Q: What does r²SCAN give for HfMnAu4 in C2/m?
A: The avg. Bader vol. (Hf) is 12.6 Å^3, the avg. Bader vol. (Mn) is 11.4 Å^3 and the avg. Bader vol. (Au) is 20.6 Å^3.

Q: What does r2SCAN+rVV10 give for triclinic C4H8N10O2 in P-1, No. 2?
A: The avg. Bader vol. (C) is 6.4 Å^3, the avg. Bader vol. (H) is 3.3 Å^3, the avg. Bader vol. (O) is 17.5 Å^3 and the avg. Bader vol. (N) is 12.6 Å^3.

Task: estimate the r²SCAN result for triclinic TlAg4F7 in P-1, No. 2.
Answer: avg. Bader vol. (Tl) 14.9 Å^3, avg. Bader vol. (Ag) 18.8 Å^3 and avg. Bader vol. (F) 13.5 Å^3

Q: What does r²SCAN give for LaPtGe2 in Cmcm?
A: The avg. Bader vol. (La) is 22.2 Å^3, the avg. Bader vol. (Pt) is 23.3 Å^3 and the avg. Bader vol. (Ge) is 19.6 Å^3.

Task: estimate the r2SCAN+U result for trigonal SrCaCoF6 in P-31c, No. 163.
Answer: avg. Bader vol. (Sr) 17.8 Å^3, avg. Bader vol. (Ca) 11.8 Å^3, avg. Bader vol. (Co) 9.3 Å^3 and avg. Bader vol. (F) 16.8 Å^3

Q: What does r2SCAN+U give for cubic Cs2NpBr6 in Fm-3m, No. 225?
A: The avg. Bader vol. (Cs) is 40.8 Å^3, the avg. Bader vol. (Np) is 19.3 Å^3 and the avg. Bader vol. (Br) is 41.3 Å^3.

Q: What does r2SCAN+rVV10 give for Y8GeTe4Se3 in R-3m?
A: The avg. Bader vol. (Y) is 16.7 Å^3, the avg. Bader vol. (Ge) is 34.6 Å^3, the avg. Bader vol. (Te) is 40.1 Å^3 and the avg. Bader vol. (Se) is 32.1 Å^3.

Task: estimate the r²SCAN result for MnCoP6 in C2/m.
Answer: avg. Bader vol. (Mn) 10.2 Å^3, avg. Bader vol. (Co) 10.4 Å^3 and avg. Bader vol. (P) 16.5 Å^3

Q: What does r²SCAN give for orthorhombic Pd2RhSi in Fmmm, No. 69?
A: The avg. Bader vol. (Pd) is 15.2 Å^3, the avg. Bader vol. (Rh) is 15.5 Å^3 and the avg. Bader vol. (Si) is 10.1 Å^3.

Task: estimate the r²SCAN result for monoclinic BaSr3Zn in C2/m, No. 12.
Answer: avg. Bader vol. (Ba) 47.2 Å^3, avg. Bader vol. (Sr) 43.3 Å^3 and avg. Bader vol. (Zn) 65.9 Å^3

Task: estimate the r²SCAN result for monoclinic Ca4IrAu in C2/c, No. 15.
Answer: avg. Bader vol. (Ca) 18.1 Å^3, avg. Bader vol. (Ir) 41.3 Å^3 and avg. Bader vol. (Au) 54.8 Å^3

Task: estimate the r²SCAN result for cubic AuAs2 in Pa-3, No. 205.
Answer: avg. Bader vol. (Au) 21.0 Å^3 and avg. Bader vol. (As) 20.1 Å^3

Task: estimate the r²SCAN result for V7Al in Cmmm.
Answer: avg. Bader vol. (V) 13.3 Å^3 and avg. Bader vol. (Al) 14.9 Å^3

Task: estimate the r²SCAN result for tetragonal Sc4Co3Al16 in P4/mmm, No. 123.
Answer: avg. Bader vol. (Sc) 11.7 Å^3, avg. Bader vol. (Co) 30.2 Å^3 and avg. Bader vol. (Al) 14.7 Å^3

Task: estimate the r²SCAN result for Y7RuS5 in Cmc21.
Answer: avg. Bader vol. (Y) 16.8 Å^3, avg. Bader vol. (Ru) 40.4 Å^3 and avg. Bader vol. (S) 27.0 Å^3

Task: estimate the r²SCAN result for triclinic BaC2O4 in P-1, No. 2.
Answer: avg. Bader vol. (Ba) 23.9 Å^3, avg. Bader vol. (C) 5.0 Å^3 and avg. Bader vol. (O) 15.4 Å^3